First-principles data

DFT (r2SCAN) gives substitutional C at the Σ5 (210)[001] symmetric tilt grain boundary in diamond-structure Si (substituting on the most compressed Si site, charge 0, one solute atom per 0.99 nm²) (remark: not checked against measurements) an impurity segregation energy with respect to the substitutional position in bulk Si (negative = attractive) of -0.43 eV.